Simulation summary

orthorhombic dysprosium orthogallate (space group Pnma) / DFT-HSE06 (remark: 4f levels left out) / calculated smallest valence-to-conduction band separation at the same k-point 5.74 eV / calculated band gap in the presence of spin-orbit coupling 5.72 eV